Computed values

According to PET-OMat-S+D3(BJ) (machine-learned potential), V2CuF12 in P-1, #2 has a softest optical mode frequency at q = 0 (negative if unstable) of 75.08 cm^-1.

According to PET-OMat-S (machine-learned potential), Au2SiTe4 in I-42m, #121 has a softest optical mode frequency at q = 0 (negative if unstable) of 35.02 cm^-1.

At the MACE-MPA-0 (machine-learned potential) level, Al2Ga3N2P3 in I-4m2, #119 shows a softest optical mode frequency at q = 0 (negative if unstable) of 79.00 cm^-1.

At the DFT (PBEsol) level, ZnHg2STe2 in P3m1, #156 shows a softest optical mode frequency at q = 0 (negative if unstable) of 18.68 cm^-1.

According to PET-MAD-S 1.6 (machine-learned potential), Nb4SbSe8 in F-43m, #216 has a softest optical mode frequency at q = 0 (negative if unstable) of 27.70 cm^-1.

At the DFT (PBEsol) level, ScHfIrCo in F-43m shows a softest optical mode frequency at q = 0 (negative if unstable) of 146.0 cm^-1.

According to MACE-MPA-0 (machine-learned potential), V2TiC2 in Immm, #71 has a softest optical mode frequency at q = 0 (negative if unstable) of 162.7 cm^-1.

At the PET-OMAD-S (machine-learned potential) level, V2Ta2C3 in C2/m, #12 shows a softest optical mode frequency at q = 0 (negative if unstable) of 130.7 cm^-1.

At the SevenNet-l3i5 (machine-learned potential) level, Ge3Si6C in R3m, #160 shows a softest optical mode frequency at q = 0 (negative if unstable) of 59.23 cm^-1.

At the MACE-MPA-0 (machine-learned potential) level, Zn3Hf5 in P4/mmm, #123 shows a softest optical mode frequency at q = 0 (negative if unstable) of 52.89 cm^-1.

At the PET-MAD-S 1.6 (machine-learned potential) level, CdAg2SiS4 in I-42m, #121 shows a softest optical mode frequency at q = 0 (negative if unstable) of 34.76 cm^-1.

At the MACE-MPA-0 (machine-learned potential) level, Nb2MgS4 in Pnnm, #58 shows a softest optical mode frequency at q = 0 (negative if unstable) of 58.19 cm^-1.